Computed values

NbAl3 (001) surface (space group I4/mmm, no. 139), outer planes as cut: Al2/AlNb/Al2/AlNb at depths of 0.0/2.2/4.3/6.5 Å, axes: 3.8 × 3.8 × 8.6 Å by r2SCAN+rVV10//rev-vdW-DF2 (remark: not checked against measurements) => E_surf (at mid-range chemical potentials) 2.18 J m⁻²
gaseous B(NMe2)2, name: bis(dimethylamido)boron by CCSD(T)//ωB97X-D3(BJ) (remark: not checked against measurements) => vertical ionization potential 6.43 eV, ionization energy (adiabatic) 4.93 eV
a-SiO2 with 4.1 surface OH sites per nm², band of the antisymmetric deformation of CH3 bonded to N (4 modes per cell) at the reacting site before the step O-H* + O-SiMe2(NMe2)* → (O)2SiMe2* + HNMe2 (earlier: SiMe2(NMe2)2 binds at O-H and loses NMe2 as HNMe2), A_cell = 1.5 nm² by rev-vdW-DF2 (remark: not checked against measurements; one small patch, and a learned potential made the glass) => absolute IR intensity A per cell (E-field perpendicular to the surface) 6.8 km/mol
fluorite-type CoSi2, substitutional Ta impurity at the Co site by DFT-r2SCAN (remark: not checked against measurements) => P_min, lowest principal value of the elastic dipole tensor Pij (P > 0 for expansion) 4.4 eV, intermediate principal elastic dipole component (sign convention: positive = expansive) 21.9 eV, maximum eigenvalue of the elastic dipole tensor Pij (positive = expansive) 21.9 eV